thermal ALD process for Mo5Si3 with MoF5 as the first precursor and SiH2Cl2 as the second reactant on Si-terminated Mo5Si3(110), doses: 10 Pa for 2 s then 100 Pa for 10 s, with 5 s purges
functional: a mean-field microkinetic model on r²SCAN+rVV10//rev-vdW-DF2 (worse than guessing on published processes)
remark: this model missed its lab check; growth from the precursor alone may be false; some by-products' volatility is assumed; saturation is unsure, as dense layers rebuild the surface; no growth of Mo5Si3; that may be false, as this functional puts deposition too far uphill; the outcome rests on a by-product's vapour pressure, which is very unsure
net Mo growth per cycle (200 °C): 0.080 atoms/nm²
net Si growth per cycle (200 °C): 0.17 atoms/nm²

OH/H-terminated AlN(10-10) (one OH on each surface Al, one H on each surface N), band of the bend of NH bonded to three Al (the higher in wavenumber of 2 such; one mode per cell) at the reacting site before the step O-H* + MoO2Cl2 → O-MoO2Cl* + HCl, 0.9 nm² cell
functional: PBEsol
remark: not checked against measurements
infrared intensity (per cell, field normal to the surface): 0.0 km/mol

a free-standing (111) film of 6 cation layers cut from polar orthorhombic (Pca21) ZrO2, polar axis c, 1×2 cell, with 2 × (OH⁻ added on the positive face and H⁺ added on the negative face), doped with 2 Y for Zr and 1 O vacancy per 92 Å² cell, dopants in the outermost cation layer at the polarization's positive face
functional: r²SCAN+rVV10
remark: not checked against measurements; sensitive to the arrangement of H
change on doping in the vacuum-level step (polarization's positive face minus polarization's negative face): 0.02 eV

(001)-oriented SnF4 surface, reaction Sn* + 4 F* + CH3SH(g) → Sn vacancy + SnF3(SCH3)(g) + HF(g) at a top Sn atom (originally bonded to 6 F), 1.65 nm² cell
functional: HSE06-D3(BJ)//r²SCAN+rVV10
remark: r2SCAN+rVV10 missed its lab check on which materials etch
overall reaction energy per atom removed: 3.59 eV

As dangling bond backed by two Ga and one As, near the Al2O3/As-terminated GaAs(001) interface, 1.6 Å into the GaAs from interface 2, the lower As-terminated (001) face of GaAs against Al2O3, total charge 0, reaction: As-H + H′2 → As-H′ + HH′
functional: r²SCAN + harmonic transition-state theory
remark: one path at one site in one model; an end point may not be fully relaxed; more than one step, with one saddle converged; only H's modes are counted; no tunnelling; not checked against measurements
kinetic isotope effect on the forward rate, hydrogen over deuterium (at 125 °C): 3.1
kinetic isotope effect on the forward rate, hydrogen over deuterium (at 400 °C): 2.3

near-interface V_C at SiO2/4H-SiC(1-100), 2.0 Å into the 4H-SiC from interface 1, at a site bonded to 4 Si, Fermi level at the VBM of 4H-SiC, against graphite
functional: r2SCAN
remark: one site in one model; the defect moves or rebonds away from this site; not checked against measurements
formation energy (charge +1): 3.06 eV

tetragonal Al3Hf (space group #139), freestanding 1.28-nm-diameter nanowire oriented along the [110] direction, D022 structure, 42 atoms per repeat, as Al31Hf11
functional: RPBE on rescaled r²SCAN geometries
density of states at the Fermi level: 0.659 states/(eV atom)

amorphous In-Ga-Zn oxide (In:Ga:Zn = 2:1:2), O atom (bonded to 2 In and 1 Zn; 1.73 Å from the defect) at interstitial H (charge -1; as a hydroxyl; nearest metals Zn at 2.5 Å, In at 2.8 Å, In at 3.0 Å, In at 3.1 Å and Zn at 3.2 Å)
functional: r2SCAN
remark: such values missed their lab check; a learned potential made the glass; metals trap two of the electrons, and in HSE06 such forms are almost never as stable as charge +1
quadrupole coupling C_Q of ¹⁷O: 2.99 MHz
field-gradient asymmetry η: 0.79

HfZrO4 (space group Pc), La on Hf's site next to N on O's site, polar orthorhombic phase, Hf and Zr in alternate (001) planes, charge +1, spin 1/2, on the O site with 2 Hf and 2 Zr at a mean 2.19 Å, about C1 symmetry, nucleus: O with 2 Hf at 2.11 to 2.25 Å and 2 Zr at 2.16 to 2.38 Å, 2.63 Å from the atom with the most spin
functional: PBEsol on HSE06 geometries
remark: this charge is never the stable one
isotropic ¹⁷O hyperfine coupling a: -2.43 MHz
axial ¹⁷O hyperfine coupling b (A∥ = a + 2b): -3.13 MHz
quadrupole coupling eQVzz/h of ¹⁷O: 1.02 MHz
net spin on the atom (in its Voronoi cell): 0.019 electrons

amorphous oxide with a metal composition of In:Ga:Zn = 2:3:1, Zn atom (with a share of the trapped electrons; neighbours O at 1.94, 1.99 and 2.00 Å; nearest metal In at 2.82 Å; 3.69 Å from the defect) at interstitial H (charge -1; as a hydroxyl; nearest metals Ga at 2.5 Å, In at 2.7 Å, In at 2.8 Å, In at 3.0 Å and Ga at 3.0 Å)
functional: r2SCAN
remark: such values missed their lab check; a learned potential made the glass; it may ionize in a larger cell; metals trap two of the electrons, and in HSE06 such forms are almost never as stable as charge +1
quadrupole coupling C_Q of ⁶⁷Zn: 24.0 MHz
field-gradient asymmetry η: 0.56

amorphous oxide with a metal composition of In:Ga:Zn = 1:4:1, O atom (bonded to 1 In and 2 Ga; 2.92 Å from the defect) at an O vacancy holding one H (charge +1; as H on metal; the missing O was bonded to 1 In, 1 Ga and 1 Zn; nearest metals Ga at 1.9 Å, In at 2.2 Å, Zn at 2.2 Å, Ga at 3.4 Å and Ga at 3.6 Å)
functional: r2SCAN
remark: such values missed their lab check; a learned potential made the glass
quadrupole coupling C_Q of ¹⁷O: 5.75 MHz
field-gradient asymmetry η: 0.08

HBr/fluorinated hexagonal La2O3(0001), 15.0 nm⁻² F, coverage 0.83 per nm², intact
functional: r²SCAN+rVV10
remark: not checked against measurements; one of several forms of this termination; the surface is metastable, as it has a lower form; at best metastable, as a reacted form is lower in r2SCAN+rVV10
adsorption energy (negative if bound): -0.39 eV

α-cristobalite SiO2(101) surface with 4.9 single silanol groups/nm², reaction O-Ti(OEt)3* + H2O → O-Ti(OH)(OEt)2* + EtOH (co-reactant's ligand exchange; following O-H* + Ti(OEt)4 → O-Ti(OEt)3* + EtOH; the grafted Ti is bonded to one O of the surface), 1.63 nm² cell
functional: r²SCAN+rVV10
length of the new Ti-O bond in the product: 1.83 Å
length of the new H-O bond in the product: 0.98 Å

reaction TiCp2* → Ti(Cp)* + (Cp)* on Si/Ti-terminated Ti5Si3(0001)
functional: harmonic transition-state theory on optB88-vdW//rev-vdW-DF2
remark: the same calculation in rev-vdW-DF2 missed its lab check on barriers; the program warned about an electronic state
log10 of the forward rate constant in s⁻¹ (200 °C): 5.4
log10 of the forward rate constant in s⁻¹ (300 °C): 6.8
log10 of the forward rate constant in s⁻¹ (400 °C): 7.8
log10 of the backward rate constant in s⁻¹ (300 °C, per site at unit coverages): 5.3

cubic indium phosphide (space group #216), aluminum on the indium sublattice at the P-core 30° Shockley partial dislocation, Burgers vector 1/6⟨112⟩, line along ⟨110⟩, glide plane (111), core structure: glide set, with its core atoms paired along the line, one defect per 16.7 Å of line
functional: HSE06 on r²SCAN geometries
remark: the same calculation in r2SCAN missed its lab check in Si
binding energy to the dislocation (positive if they attract, Fermi level 0.55 eV above the valence band): 0.15 eV
binding energy to the dislocation (positive if they attract, Fermi level 1.29 eV above the valence band): 0.15 eV

pristine GaN (10-10) facet, N atom (bonded to 2 C and Si, and to Ga of the surface) of intact adsorbed SiMe3(NMe2), coverage 1.01 per nm²
functional: HSE06 ΔSCF on r²SCAN+rVV10 geometries
remark: not checked against measurements; at best metastable, as a reacted form is lower
core-level N 1s binding-energy shift (relative to N bonded to 2 C and Si in gaseous SiMe3(NMe2)): 1.02 eV

TaClF4···SiF(CH3)3 product complex formed by gas-phase ligand exchange between TaF5 and SiCl(CH3)3, singlet
functional: ωB97X-D3(BJ)
Si-F distance (bond that the reaction forms): 1.70 Å
Si-F Mayer bond order (bond that the reaction forms): 0.73

reaction SiH3CH3* → CH3* + SiH3* on Si-terminated CoSi2(111) precovered with 4.0 (Cp) per nm², 1.49 nm² cell
functional: RPBE//rev-vdW-DF2
remark: the layer has a lower arrangement that the search missed; the barrier may be too high, as the path starts above the reactants' lowest state; a structure isn't fully relaxed; the barrier may be too low, as DFT didn't follow the whole path
energy of the transition state relative to the gas-phase reactant: 3.29 eV

amorphous oxide with a metal composition of In:Ga:Zn = 10:1:1, O atom (neighbours Ga at 1.82 Å (which has 4 O), In at 2.08 Å (4 O), In at 2.17 Å (5 O); 2.42 Å from the defect) at an O vacancy (charge +2; the missing O was bonded to 3 In and 1 Ga; nearest metals Ga at 2.2 Å, In at 2.3 Å, In at 2.8 Å and Ga at 3.9 Å)
functional: r2SCAN
remark: such values missed their lab check; a learned potential made the glass; includes a lasting rearrangement of the glass
quadrupole coupling C_Q of ¹⁷O: 6.21 MHz
field-gradient asymmetry η: 0.07

V-doped Σ19 (116)[1-10] symmetric tilt grain boundary in bcc Mo, substituting for Mo 3.3 Å from the boundary plane, one solute atom per 0.61 nm²
functional: r2SCAN
remark: this method missed its lab check
segregation energy from a substitutional site in bulk Mo (negative if bound): 0.02 eV

amorphous In-Ga-O with In:Ga = 3:1, O atom (neighbours Ga at 1.87 Å (which has 4 O), Ga at 1.92 Å (4 O), In at 2.33 Å (6 O), In at 2.34 Å (5 O); 2.58 Å from the defect) at an O vacancy (charge +2; the missing O was bonded to 2 In and 2 Ga; nearest metals Ga at 2.2 Å, Ga at 2.3 Å, In at 2.3 Å, In at 2.4 Å and Ga at 3.6 Å)
functional: LAK with a full core hole on r²SCAN geometries
remark: such values missed their lab check; a learned potential made the glass
shift of the onset of the O K-edge absorption (relative to the same atom without the defect): -0.29 eV
shift of the centroid of the O K-edge absorption (relative to the same atom without the defect): -0.23 eV

gaseous IrH2, name: iridium dihydride
functional: binary-encounter-Bethe (BEB) theory on G0W0 levels//ωB97X-D3(BJ)
remark: not checked against measurements
peak total electron-impact ionization cross section: 8.93 Å²
electron energy at the peak of the ionization cross section: 64 eV

CH4 adsorbed on bare β-Si3N4(10-10), coverage 0.76 per nm², intact
functional: RPBE-D3//r²SCAN+rVV10
remark: not checked against measurements
adsorption energy (negative if bound): -0.22 eV

monoclinic hafnia (space group #14), defect pair of yttrium at the hafnium position and zirconium at the hafnium position (Y_Hf–Zr_Hf), charge +1, spin 1, about C1 symmetry, nucleus: O with 2 Hf at 2.15 to 2.17 Å and 1 Y at 2.37 Å, with the most spin
functional: r²SCAN on HSE06 geometries
remark: in a test radical the isotropic part was over 25% off the all-electron value
isotropic ¹⁷O hyperfine coupling a: -40.7 MHz
axial ¹⁷O hyperfine coupling b (A∥ = a + 2b): -51.9 MHz